DFT results

When Zr5HfC2P2 (space group Amm2) is calculated with HSEsol (remark: doubtful: it includes the strain energy of another functional's geometry), the alloy formation enthalpy from the Cmcm parent compounds Zr3CP and Hf3CP is -5.291 meV atom⁻¹.